RPBE gives gallium oxide (Ga2O3) (R-3c, #167) (corundum lattice, sheared along [-1100] on the (0001) plane, remaining stresses kept at zero) (remark: past the first instability in r2SCAN) a true stress in shear at 17.5% strain of 8.42 GPa, a true stress in shear at 19.1% strain of 8.52 GPa, a true stress in shear at 21% strain of 8.38 GPa and a true stress in shear at 24.5% strain of 6.51 GPa.
r2SCAN predicts that a Ga atom (bonded to 5 O; 3.95 Å from the defect) at interstitial H (charge -1; as a hydroxyl; nearest metals Zn at 2.4 Å, Ga at 2.5 Å, Ga at 2.6 Å, Zn at 2.7 Å and Ga at 3.0 Å) in amorphous Ga-Zn oxide (Ga:Zn = 1:1) (remark: not checked against measurements; a learned potential made the glass; metals trap two of the electrons; includes a lasting rearrangement of the glass; without the cell's charged background, about 0.2 eV higher per unit of positive charge; with the core hole its sign may differ) has an initial-state Ga 1s core-level binding energy shift relative to the Ga average in the defect-free film of 0.06 eV and an initial-state chemical shift of the Ga 1s XPS binding energy from the same atom's defect-free value of 0.00 eV.
HSE06 on r2SCAN geometries gives an O atom (bonded to 1 Ga and 2 Zn; 3.37 Å from the defect) at an O vacancy (charge +2; the missing O was bonded to 2 In, 1 Ga and 1 Zn; nearest metals In at 2.4 Å, In at 2.5 Å, Ga at 2.6 Å, Zn at 2.9 Å and Zn at 3.0 Å) in amorphous 3:2:1 indium-gallium-zinc oxide (remark: such values missed their lab check; a learned potential made the glass) a ¹⁷O quadrupolar coupling constant C_Q of 5.33 MHz.
r2SCAN molecular dynamics predicts that the recoil ejection of Si from the surface of chlorine-terminated silicon (111) surface with one Cl on each topmost atom (out-of-plane outward kick to Si, recoil energy 14.1 eV, surface bonds 4 Si-Si, 2.83 Å below the highest atom, 1.15 nm² cell, T 0 K, one MD run) has a spin moment inside the atomic spheres of the silicon at 49.03 fs of 0.03 μ_B, a spin moment inside the atomic spheres of the silicon at 57.19 fs of 0.02 μ_B, a spin moment inside the atomic spheres of the silicon at 67.77 fs of 0.14 μ_B, a spin moment inside the atomic spheres of the silicon at 80.15 fs of 0.26 μ_B, a spin moment inside the atomic spheres of the silicon at 92.57 fs of 0.34 μ_B and a spin moment inside the atomic spheres of the silicon at 110.62 fs of 0.46 μ_B.
optB88-vdW//rev-vdW-DF2 gives the elementary step *NiI → *Ni + *I on the Al-terminated (10-11) surface of Ni2Al3 (remark: the same calculation in rev-vdW-DF2 missed its lab check) an activation energy (E_a) relative to the adsorbed reactant state of 0.37 eV.
r2SCAN+rVV10 predicts that the band of the symmetric Si-Cl stretch of Cl bonded to Si (the higher in wavenumber of 2 such; one mode per cell) at the reacting site after the step O-H* + Si2Cl6 → O-Si(SiCl3)Cl2* + HCl (SiCl3 = trichlorosilyl) on a-SiO2 with 4.1 surface OH sites per nm² (cell area 1.5 nm²) (remark: such values missed their lab check in r2SCAN+rVV10; one small patch, and a learned potential made the glass; the product may have lower forms; less sure, as it couples to atoms that were held) has a wave number (harmonic) of 478 cm⁻¹ and an ω_harm (D in place of H) of 477 cm⁻¹.
RPBE//rev-vdW-DF2 gives cleavage of SiH3CH3* into SiH2CH3* + H* on a TaSi2(10-12) slab terminated by Si and pre-covered by 7.9 CH3 per nm² (surface cell area 1.53 nm²) (remark: not checked against measurements; the surface itself rearranges; the layer rearranges into a lower form than its reference; an adsorbed state may be short-lived; the layer rearranges into a higher form than its reference, and a lower one may exist; the layer has a lower arrangement that the search missed) a ΔE_r (each adsorbed species calculated separately) of -0.27 eV.
RPBE//r2SCAN+rVV10 gives the reaction O-H* + Al2Cl6 → O-Al2Cl5* + HCl (first ligand exchange) on hydroxylated Al2O3(0001) of the α phase, with 15.3 bridging OH groups per nm² (1.37 nm² supercell) (remark: not checked against measurements; other bonds change too) a ΔE_rxn (separated reactants → separated products) of -0.79 eV, an energy of reaction with all products still adsorbed, relative to the isolated reactants of -0.91 eV and a ΔE_des (gaseous product) of 0.13 eV.
HSE06 gives a pair made of a N substitutional on O and a N substitutional on O in m-hafnium oxide (3-fold Hf-coordinated O site (mean distance 2.08 Å) and 3-fold Hf-coordinated O site (mean distance 2.08 Å), total magnetic moment 1 μB for q = +1 and 0 μB for q = 0) (remark: it has rearranged away from the named sites; one charge is never the lowest (negative U); such values missed their lab check) a PL band width W(0 K) for electron capture by the +1 state of 0.43 eV.
r2SCAN gives a pair made of a Ga-on-Sb antisite and an interstitial H atom in gallium antimonide (GaSb) (charge -1, Cs but nearly C3v symmetry, local vibrational mode: the highest of 5, an asymmetric Ga-H-Ga stretch) a fraction of the mode's kinetic energy localized on the defect's H atom of 0.99 and an angular deviation from ⟨111⟩ of the motion of the hydrogen atom in the defect of 0 deg.
transition-state theory on r2SCAN+rVV10 predicts that the reaction Al(CH3)3(g) → Al(CH3)2* + CH3* (dissociative adsorption) at two atoms of one trimer (bare As and bare As) on clean InAs(111)B-(2×2) surface (1.92 nm² surface cell) (remark: this method missed its lab check on barriers) has a log₁₀ of the rate of crossing the barrier from the gas, per free site, in s⁻¹, at p = 1 Torr and T = 400 °C of -5.1, a log₁₀ of the rate of crossing the barrier from the gas, per free site, in s⁻¹, at p = 1 Torr and T = 550 °C of -4.1, a log₁₀ of the rate of crossing the barrier from the gas, per free site, in s⁻¹, at p = 1 Torr and T = 700 °C of -3.3, a log10 k (s⁻¹) for barrier crossing from the adsorbed state, 400 °C of 2.4, a log10 k (s⁻¹) for barrier crossing from the adsorbed state, 550 °C of 4.2 and a log10 k (s⁻¹) for barrier crossing from the adsorbed state, 700 °C of 5.5.
DD-PBE0 on HSE06 geometries predicts that a pair made of a Si substitutional on Al and a Zr substitutional on Al in aluminum nitride (AlN) (charge +1, spin 1/2, about C1 symmetry, nucleus: Al with 4 N at 1.86 to 1.95 Å, 3.27 Å from the atom with the most spin) (remark: the sign means little, as η is near 1) has a ²⁷Al quadrupolar coupling constant of 4.38 MHz.
PBEsol predicts that the band of the antisymmetric Mo-N stretch of N bonded to two C and two Mo (mixed with the skeletal bend at N bonded to two C and two Mo; one mode per cell) at the reacting site before the step NMe2* → MeN=CH2* + H* (earlier: NMe2 is adsorbed alone) on pristine Mo(110) slab (cell area 1.1 nm²) (remark: such values missed their lab check in r2SCAN+rVV10) has a wave number (harmonic) of 386 cm⁻¹.
HSE06 ΔSCF gives an O atom (bonded to 1 Zn at 1.94 Å and 3 In at 2.13 to 2.21 Å; 3.2 Å from the defect's centre; 3.0 Å into the amorphous InGaZnO4 from the interface) at an O vacancy with added N (charge -1; 0.1 Å into the amorphous InGaZnO4 from the interface) in a stack of amorphous Al2O3 film on amorphous InGaZnO4 (remark: atoms' shifts narrowly missed their lab check; one small model of the interface; includes a wider rearrangement of the stack) an O 1s core-level shift relative to the same atom in the defect-free structure of -0.22 eV.
r2SCAN predicts that a Sb substitutional on Zn in zinc telluride (ZnTe) (minimum-energy configuration at every charge state) (remark: not checked against measurements) has a defect relaxation volume in charge state +1 at E_F = E_VBM of 29.6 Å^3, a relaxation volume ΔV_rel of the +1 charge state, Fermi energy at the conduction band edge of 45.8 Å^3, a slope of defect formation energy vs. (001) biaxial tensile strain, charge state +1, Fermi level at VBM of -84 meV/% and a strain derivative of the defect formation energy under uniaxial tension along [110], charge state +1, Fermi level at the VBM of -42 meV/%.
G0W0@ωB97X-D3(BJ)//ωB97X-D3(BJ) predicts that gaseous CrO2(NEtMe)2 (name: bis(ethylmethylamido)dioxochromium) (remark: not checked against measurements) has a binding energy of occupied level 1, counted from the highest, with levels of like energy grouped of 8.1 eV, a binding energy of occupied level 2, counted from the highest, with levels of like energy grouped of 9.7 eV, a binding energy of occupied level 3, counted from the highest, with levels of like energy grouped of 10.6 eV, a binding energy of occupied level 4, counted from the highest, with levels of like energy grouped of 11.2 eV, a binding energy of occupied level 5, counted from the highest, with levels of like energy grouped of 11.9 eV and a binding energy of occupied level 6, counted from the highest, with levels of like energy grouped of 12.3 eV.
optB88-vdW//rev-vdW-DF2 gives the reaction Ti(CH3CH(CH3)O)2* → Ti(CH3CH(CH3)O)(CH3C(CH3)O)* + H* on Si/Ti-terminated C54-TiSi2(131) (axes a < b < c) (remark: the same calculation in rev-vdW-DF2 missed its lab check; the barrier may be too low, as DFT didn't follow the whole path) an activation energy (E_a) relative to the adsorbed reactant state of 0.99 eV.
r2SCAN predicts that a pair made of an O-site vacancy and an interstitial H atom in cubic scandium oxide (Ia-3, #206) (charge -1, C1 symmetry, atom: the defect's H, with 3 Sc and 2 O as neighbours) has a single-atom spring constant k_max along the stiffest direction with all other atoms clamped of 8.43 eV/Å², an on-site IFC (intermediate axis, other atoms fixed) of 3.70 eV/Å², a smallest eigenvalue of the on-site force-constant matrix with all other atoms held fixed of 1.74 eV/Å² and an E_ZP(H) − E_ZP(D) in the harmonic approximation of 57 meV.
r2SCAN+rVV10//rev-vdW-DF2 predicts that the reaction cyclo[C(CH3)(NCH3)N(CH3)SiH]* → SiHN(C(CH3)(NCH3))(CH3)* on Ni/Si-terminated NiSi(010) (axes b < a < c) (remark: the same calculation in rev-vdW-DF2 missed its lab check) has an activation energy (E_a) relative to the adsorbed reactant state of 0.16 eV.
r2SCAN-D4//ωB97X-D3(BJ) predicts that the gas-phase protolysis IrCl3 + HN(CH3)2 → Ir(N(CH3)2)Cl2 + HCl (remark: the same calculation in ωB97M-V missed its lab check on transition metals' reaction enthalpies; strong spin-orbit coupling is left out) has a ΔH_rxn at 298 K of -61.1 kJ/mol.
r2SCAN gives a Zn atom (bonded to 4 O; 2.98 Å from the defect) at interstitial H (charge +1; as a hydroxyl; nearest metals Zn at 2.3 Å, Zn at 2.4 Å, Ga at 2.5 Å, Zn at 2.8 Å and Zn at 3.0 Å) in a-Ga-Zn-O (cation ratio Ga:Zn = 1:2) (remark: not checked against measurements; a learned potential made the glass; without the cell's charged background, about 0.2 eV higher per unit of positive charge; with the core hole its sign may differ) an initial-state Zn 1s core-level binding energy shift relative to the Zn average in the defect-free film of -0.26 eV and an initial-state chemical shift of the Zn 1s XPS binding energy from the same atom's defect-free value of -0.07 eV.
r2SCAN+rVV10//rev-vdW-DF2 gives the reaction CH2OH* → CH2* + OH* on Rh(100) (remark: not checked against measurements) a ΔE_r (each adsorbed species calculated separately) of -0.74 eV.
ωB97X-D3(BJ) gives WO2Cl2 + AlH(CH3)2 → WH(O)2Cl + Al(CH3)2Cl (gas-phase ligand exchange) a S(TS) − ΣS(isolated starting reactants) at 298 K and 1 bar for step 2 of 2 on the singlet path of -182.3 J/(mol K) and a vibrational zero-point term in H(TS) − H(separated reactants) for elementary step 2 of 2 along the singlet route of 9.6 kJ/mol.
ωB97M-V/SMD//B3LYP-D4 predicts that HF2⁻ attack in water that cleaves the Ge–O bond of Ge(OH)F2-OSiH3 (a molecular model of SiGe oxide) (3 additional explicit H₂O, etchant at 1 mol L⁻¹, associative reaction path) (remark: this method missed its lab check; the change with temperature is unreliable) has a free energy of activation ΔG_act (80 °C, max. rise from reactants or any prior minimum, even off-path) of 45.7 kJ/mol and a log10 of the pseudo-first-order Eyring rate constant per bond in s⁻¹ at 80 °C and 1 mol/L etchant of 6.1.
RPBE on r2SCAN geometries gives B on Ta's site in amorphous TaB2 (mean over sites) (remark: not checked against measurements; a learned potential made the glass; some hops differ from the host atom's; only 2 sites gave a value; sites were chosen for an easy hop of the host's atom) an activation energy of the vacancy hop relative to that of Ta itself (difference in barriers minus vacancy binding) of -1.94 eV.
r2SCAN+rVV10 gives a cobalt adatom on silver (100) (remark: this method missed its lab check on barriers) a lowest-barrier direction's hop activation energy of 0.689 eV and an E_a for exchange with a surface atom of 0.490 eV.
binary-encounter-Bethe (BEB) theory on G0W0 levels//ωB97X-D3(BJ) gives gaseous Ru(O2CH)2 (name: bis(formato)ruthenium) (remark: not checked against measurements) a total ionisation cross section σ_ion for 70 eV electrons of 15.8 Å², a total ionisation cross section σ_ion for 100 eV electrons of 16.1 Å², a total ionisation cross section σ_ion for 200 eV electrons of 13.7 Å², a total ionisation cross section σ_ion for 500 eV electrons of 8.50 Å² and a total ionisation cross section σ_ion for 1000 eV electrons of 5.28 Å².
optB88-vdW//rev-vdW-DF2 predicts that the reaction Ru(cyclo[CH2CHCHCHCHCH])(CO)3* → Ru(CO)3* + cyclo[CH2CHCHCHCHCH]* on Al/Ru-terminated RuAl(110) (remark: this method puts whole depositions too far uphill; a ligand is bound by another atom than usual) has a ΔE_r (each adsorbed species calculated separately) of -0.54 eV.
DD-r2SCAN predicts that a Sb substitutional on Si in disilicon dinitride oxide (Si2N2O) (Cmc21, #36) (overall spin moment 1 μB when the defect charge is -2, 0 μB when it is -3, metastable arrangement when it is -3) (remark: one charge is never the lowest (negative U); the same atoms are lower as another defect; such values missed their lab check) has a photoluminescence linewidth at 0 K for recombination of a valence-band hole with the defect in charge state -3 of 0.58 eV.
RPBE on r2SCAN geometries gives a vanadium substitutional on Ti in dititanium nitride (Ti2N) (P42/mnm, #136) (Δμ_i ≤ 0 and vacancy E_f ≥ 0 as the only bounds on the rich limits, no limits from other compounds) (remark: not checked against measurements) a heat of solution of bulk vanadium at the Ti-rich limit of 0.62 eV and a heat of solution of bulk vanadium at the N-rich limit of -1.16 eV.
G0W0@ωB97X-D3(BJ)//ωB97X-D3(BJ) predicts that gaseous Cu(MeCp)2 (name: bis(methylcyclopentadienyl)copper) (remark: not checked against measurements) has a binding energy of occupied level 13, counted from the highest, with levels of like energy grouped of 11.6 eV, a binding energy of occupied level 14, counted from the highest, with levels of like energy grouped of 12.0 eV, a binding energy of occupied level 15, counted from the highest, with levels of like energy grouped of 12.1 eV, a binding energy of occupied level 16, counted from the highest, with levels of like energy grouped of 12.1 eV, a binding energy of occupied level 17, counted from the highest, with levels of like energy grouped of 12.1 eV and a binding energy of occupied level 18, counted from the highest, with levels of like energy grouped of 12.3 eV.
transition-state theory on r2SCAN+rVV10 gives the reaction N-H* + MgCp2 → N-Mg(C5H5)* + CpH (first ligand exchange) on TiN(111), with a full layer of NH in the places of the next N (0.93 nm² cell) (remark: this method missed its lab check on barriers) a log10[k(100 °C)/s⁻¹], starting from an intermediate of 4.9, a log10[k(200 °C)/s⁻¹], starting from an intermediate of 6.5, a log10[k(300 °C)/s⁻¹], starting from an intermediate of 7.6 and a log10[k(400 °C)/s⁻¹], starting from an intermediate of 8.4.